Relaxed structures from a DFT study of these cases:
- bulk polar (Pca21) Hf0.5Zr0.5O2; ordered alloy, stress-free
- bulk bcc Mo; stress-free
- a shorted capacitor of polar (Pca21) Hf0.5Zr0.5O2 (001) between Mo(110) electrodes; 8 cation planes thick, ordered alloy, bcc Mo strained to fit the film, abrupt single-domain model

They can include metastable forms, forms that only their symmetry keeps from distorting, and reference structures, such as a clean host or a free molecule. Many lattices were held, and may come from another functional. Learned potentials proposed many of the starting structures, and made any amorphous part.

A periodic stack of film and electrode (21 Hf, 55 Mo, 90 O, 6 Zn and 21 Zr atoms), relaxed in r2SCAN+rVV10 with its third lattice vector free:
193
Lattice="5.2453 0 0 0.0046 15.1053 0 -1.9256 -3.0147 31.0619" pbc="T T T"
Hf 5.123 4.998 0.059
O 0.79 1.586 0.581
O 3.406 5.98 0.638
O 3.4 11.025 0.654
O 0.773 11.624 0.732
O 3.469 0.963 0.772
O 0.832 6.594 0.819
O 1.433 3.957 1.096
O 4.026 8.58 1.147
O 4.067 3.599 1.203
O 1.386 9.069 1.166
O 4.025 13.614 1.174
O 1.383 14.109 1.176
Hf 0.184 2.572 2.436
Zr 2.806 -0.099 2.503
Zr 2.776 4.998 2.462
Hf 0.182 7.682 2.491
Zr 2.795 10.034 2.454
Hf 0.182 12.681 2.466
O 1.94 1.631 3.136
O 4.575 0.924 3.213
O 4.547 5.979 3.17
O 1.925 6.677 3.218
O 4.565 11.004 3.196
O 1.943 11.721 3.182
O 3.844 3.611 3.703
O 1.194 3.977 3.667
O 3.859 8.647 3.716
O 1.227 9.043 3.73
O 3.88 13.655 3.733
O 1.23 14.057 3.73
Hf -0.154 -0.085 5.014
Zr 2.471 2.614 4.983
Hf -0.16 4.963 4.977
Zr 2.466 7.658 5.024
Hf -0.164 9.992 5.007
Zr 2.467 12.674 5.023
O 3.321 0.894 5.671
O 0.703 1.62 5.696
O 3.333 5.935 5.673
O 0.694 6.663 5.707
O 3.33 10.965 5.702
O 0.693 11.692 5.709
O 4.044 3.588 6.239
O 1.402 3.994 6.223
O 4.041 8.621 6.272
O 1.39 9.033 6.278
O 4.038 13.655 6.265
O 1.395 14.055 6.261
Zr 2.793 -0.067 7.531
Hf 0.182 2.634 7.508
Zr 2.808 4.976 7.524
Hf 0.192 7.665 7.544
Hf 0.174 12.688 7.533
Zr 2.809 9.99 7.557
O 4.569 0.927 8.216
O 1.938 1.654 8.194
O 4.59 5.951 8.207
O 1.963 6.705 8.193
O 1.943 11.721 8.195
O 4.568 10.994 8.259
O 3.882 3.591 8.776
O 1.234 4.001 8.761
O 3.889 8.621 8.807
O 1.242 9.037 8.832
O 3.867 13.665 8.783
O 1.223 14.061 8.785
Hf -0.174 -0.079 10.038
Zr 2.471 2.615 10.041
Hf -0.146 4.967 10.044
Zr 2.464 12.66 10.048
Zr 2.476 7.648 10.089
Hf -0.167 9.984 10.092
O 3.314 0.891 10.717
O 3.315 5.896 10.662
O 0.703 6.677 10.741
O 3.302 10.943 10.746
O 0.693 1.612 10.75
O 0.694 11.699 10.756
O 1.385 -1.057 11.306
O 4.04 3.578 11.317
O 1.394 3.982 11.279
O 4.042 8.595 11.345
O 4.027 13.655 11.309
O 1.381 9.041 11.392
Zr 2.791 -0.106 12.585
Hf 0.171 2.612 12.551
Zr 2.804 4.97 12.559
Hf 0.26 7.676 12.64
Zr 2.826 9.961 12.635
Hf 0.192 12.747 12.579
O -0.614 5.934 13.165
O 2.035 6.7 13.202
O -0.686 11 13.211
O -0.708 0.922 13.283
O 1.934 1.65 13.254
O 1.852 11.647 13.374
O 1.255 -1.012 13.846
O 1.272 4.002 13.767
O 3.895 13.627 13.847
O 3.901 3.605 13.905
O 3.984 8.624 13.857
O 1.381 8.955 14.031
Hf -0.127 5.004 14.972
Hf -0.037 10.173 15.024
Hf -0.29 -0.084 15.145
Zr 2.393 2.581 15.081
Zr 2.375 12.69 15.216
Zr 2.666 7.646 15.259
O 3.368 5.758 15.742
O 0.802 6.629 15.656
O 1.294 1.069 15.845
O 4.01 1.708 15.894
O 4.034 11.591 15.87
O 1.541 10.899 16.013
O 0.834 -1.502 16.292
O 3.455 -0.917 16.305
O 1.026 3.787 16.269
O -0.972 8.876 16.273
Zn 1.88 5.414 17.192
O 2.087 8.187 17.235
Zn 0.132 2.143 17.304
Zn 0.08 7.662 17.348
Zn 2.037 -0.063 17.4
Zn 2.964 10.196 17.354
Zn -0.551 12.768 17.401
O 3.53 3.457 18.344
Mo 1.996 7.403 19.244
Mo 3.43 -0.748 19.612
Mo 0.574 0.662 19.594
Mo 2.871 1.959 19.573
Mo -0.001 3.508 19.605
Mo 2.464 4.777 19.591
Mo -0.297 6.222 19.595
Mo -0.858 8.933 19.612
Mo 1.427 10.295 19.635
Mo 3.849 11.619 19.623
Mo 1.039 13.05 19.601
Mo -0.399 -1.395 21.712
Mo 1.982 -0.045 21.733
Mo -0.891 1.349 21.722
Mo 1.515 2.727 21.708
Mo -1.335 4.078 21.741
Mo 1.05 5.487 21.722
Mo 3.398 6.818 21.668
Mo 0.539 8.195 21.68
Mo 2.893 9.525 21.655
Mo 0.06 10.957 21.707
Mo 2.45 12.321 21.716
Mo 1.019 -2.096 23.91
Mo 3.408 -0.73 23.919
Mo 0.561 0.644 23.904
Mo 2.943 2.025 23.894
Mo 0.075 3.393 23.927
Mo 2.455 4.767 23.922
Mo -0.396 6.135 23.879
Mo 1.997 7.507 23.888
Mo -0.877 8.868 23.866
Mo 1.507 10.255 23.868
Mo -1.353 11.631 23.872
Mo 0.535 8.175 26.032
Mo 2.962 9.569 26.048
Mo 0.081 10.924 26.044
Mo -0.407 -1.4 26.102
Mo 1.976 -0.075 26.122
Mo -0.895 1.299 26.085
Mo 1.488 2.675 26.104
Mo -1.345 4.12 26.118
Mo 1.023 5.465 26.11
Mo 3.392 6.82 26.118
Mo 2.447 12.317 26.085
Mo 0.187 3.335 28.131
Mo 1.483 10.148 28.077
Mo -1.258 11.672 28.099
Mo 3.004 2.018 28.186
Mo 1.953 7.598 28.185
Mo 1.059 -2.204 28.331
Mo 0.513 0.508 28.294
Mo 2.443 4.652 28.346
Mo -0.388 6.31 28.307
Mo -0.967 8.852 28.297
Mo 3.259 -0.896 28.36
O -0.588 1.97 29.551
O 2.226 0.695 29.675
O 1.455 6.165 29.671
O -1.207 10.44 29.804
O 1.384 11.3 29.832
O -1.289 5.32 29.883
Zr 0.516 4.634 30.998
Hf 3.145 6.982 31.018
Zr 0.501 9.691 30.999
Hf 3.133 11.969 30.977
Zr 0.649 -0.482 31.059

A periodic stack of film and electrode (21 Hf, 55 Mo, 90 O, 6 Zn and 21 Zr atoms), relaxed in r2SCAN+rVV10 with its third lattice vector free:
193
Lattice="5.2453 0 0 0.0046 15.1053 0 0.0671 -6.8146 31.0592" pbc="T T T"
Zn 5.219 15.015 0.023
Zn 2.688 2.702 0.192
Zn 0.136 5.201 0.181
O 3.351 0.772 0.327
O 0.685 1.926 0.254
O 4.013 13.473 1.137
O 4.105 3.72 1.174
O 1.524 4.282 1.214
O 4.187 6.484 1.152
O 1.652 8.586 1.187
O 4.291 9.16 1.22
O 1.323 14.066 1.163
Zr 2.862 -0.013 2.259
Hf 0.272 2.759 2.288
Zr 3.007 5.072 2.402
Zr 2.779 9.942 2.426
Hf 0.082 7.717 2.487
Hf 0.126 12.838 2.48
O 1.883 11.72 2.88
O 4.65 1.021 3.017
O 2.018 1.695 2.959
O 1.825 6.657 3.129
O 4.473 11.143 3.205
O 4.457 6.212 3.589
O 3.883 13.8 3.649
O 3.94 3.689 3.69
O 1.25 3.992 3.727
O 3.843 8.711 3.691
O 1.221 9.104 3.678
O 1.266 14.096 3.685
Hf 5.133 0.008 4.893
Zr 2.52 2.657 4.893
Zr 2.539 7.535 4.931
Hf 5.114 10.042 4.943
Zr 2.54 12.705 4.877
Hf 5.153 4.936 5.036
O 3.375 0.932 5.591
O 0.784 11.697 5.633
O 0.777 1.634 5.651
O 3.37 11.023 5.674
O 3.401 5.959 5.847
O 0.822 6.602 5.779
O 1.484 -1.065 6.182
O 4.091 3.566 6.242
O 4.136 8.648 6.208
O 1.493 8.982 6.201
O 4.126 13.683 6.154
O 1.481 3.962 6.259
Zr 2.854 -0.057 7.436
Hf 0.238 12.705 7.439
Hf 0.248 2.62 7.486
Hf 0.241 7.649 7.484
Zr 2.843 9.983 7.462
Zr 2.85 4.954 7.557
O 4.636 0.91 8.155
O 2.002 1.635 8.178
O 4.611 11.023 8.213
O 1.969 11.684 8.199
O 4.621 5.973 8.272
O 1.973 6.657 8.269
O 3.914 -1.439 8.705
O 1.276 -1.058 8.721
O 3.936 3.578 8.781
O 1.271 3.973 8.787
O 3.906 8.644 8.761
O 1.273 9.019 8.757
Hf 5.148 -0.076 9.973
Zr 2.51 2.614 10.027
Hf 5.14 4.96 10.041
Zr 2.521 7.633 10.034
Hf 5.146 9.992 9.988
Zr 2.539 12.679 9.986
O 3.373 0.879 10.649
O 0.74 1.622 10.707
O 3.376 5.929 10.739
O 0.742 6.664 10.762
O 3.435 11.005 10.791
O 0.782 11.65 10.771
O 4.115 -1.45 11.247
O 1.461 -1.066 11.252
O 4.082 3.584 11.306
O 1.444 3.993 11.306
O 4.12 8.647 11.309
O 1.467 9.024 11.313
Hf 0.247 -2.414 12.513
Zr 2.86 -0.027 12.494
Hf 0.242 2.639 12.543
Zr 2.871 9.972 12.55
Zr 2.862 4.953 12.577
Hf 0.243 7.641 12.558
O 4.674 0.885 13.147
O 2.031 1.694 13.157
O 4.642 5.935 13.235
O 2.023 6.721 13.195
O 1.993 11.693 13.224
O 4.534 11.121 13.57
O 3.97 -1.412 13.76
O 1.329 -1.074 13.775
O 3.938 3.557 13.838
O 1.285 4.014 13.845
O 3.951 8.644 13.853
O 1.307 9.041 13.878
Zr 2.633 -2.41 14.973
Hf 5.126 -0.041 14.999
Zr 2.461 2.64 15.092
Hf 5.083 4.934 15.098
Zr 2.479 7.551 15.093
Hf 5.162 9.899 15.136
O 3.303 0.848 15.537
O 0.682 1.664 15.605
O 3.26 5.804 15.616
O 0.66 6.683 15.709
O 1.201 11.442 15.788
O 1.44 -1.158 16.204
O 4.086 -1.381 16.374
O 3.984 3.514 16.406
O 1.279 4.025 16.417
O 3.978 8.594 16.355
O 3.985 11.207 16.432
O 1.399 8.927 16.517
Hf 0.293 -2.551 17.297
Zr 2.776 0.01 17.497
Hf 0.176 2.58 17.58
Hf 0.127 7.626 17.64
Zr 2.812 4.763 17.679
Zr 2.853 9.898 17.65
O 2.081 1.886 17.872
O 4.659 0.761 17.961
O 4.145 6.152 18.074
O 1.68 -3.707 18.426
O 1.504 6.28 18.439
O 1.251 -1.135 18.646
Mo 2.076 2.232 19.998
Mo 3.085 -3.339 20.146
Mo 4.782 0.799 20.055
Mo 0.744 10.264 20.056
Mo 4.403 3.531 20.185
Mo 1.485 4.881 20.16
Mo 4.065 6.267 20.183
Mo 1.352 7.643 20.153
Mo 3.738 8.974 20.156
Mo 0.068 -1.982 20.259
Mo 2.472 -0.614 20.295
Mo 4.491 -4.063 22.276
Mo 1.604 -2.712 22.298
Mo 3.98 -1.298 22.311
Mo 1.092 0.116 22.291
Mo 3.486 1.468 22.263
Mo 0.654 2.816 22.268
Mo 3.022 4.207 22.301
Mo 0.2 5.585 22.312
Mo 2.594 6.955 22.308
Mo 4.999 8.317 22.318
Mo 2.105 9.7 22.294
Mo 0.671 -4.746 24.484
Mo 3.056 -3.375 24.484
Mo 0.164 -2.016 24.455
Mo 2.529 -0.605 24.465
Mo 4.908 0.772 24.463
Mo 2.07 2.162 24.469
Mo 4.462 3.51 24.466
Mo 1.628 4.893 24.468
Mo 4.033 6.273 24.512
Mo 1.163 7.634 24.495
Mo 3.544 9.007 24.507
Mo 3.95 -1.292 26.611
Mo 1.104 0.073 26.624
Mo 2.106 -5.428 26.659
Mo 4.469 -4.095 26.73
Mo 1.564 -2.694 26.651
Mo 3.503 1.434 26.652
Mo 0.679 2.865 26.652
Mo 3.065 4.225 26.677
Mo 0.231 5.583 26.67
Mo 2.646 6.977 26.689
Mo 4.999 8.397 26.74
Mo 2.916 -3.415 28.69
Mo 0.075 -1.921 28.681
Mo 4.982 0.826 28.74
Mo 1.339 7.712 28.742
Mo 2.465 -0.603 28.828
Mo 2.066 2.104 28.754
Mo 4.388 3.531 28.797
Mo 4.232 6.346 28.833
Mo 1.655 4.977 28.871
Mo 3.517 -6.093 29.131
Mo 0.763 -4.708 29.271
O 3.614 -1.955 29.903
O 2.651 3.584 30.061
O 5.193 4.909 30.058
Zn 0.446 2.367 30.864
Zn 2.63 6.574 30.882
Zn 3.204 0.966 31.043
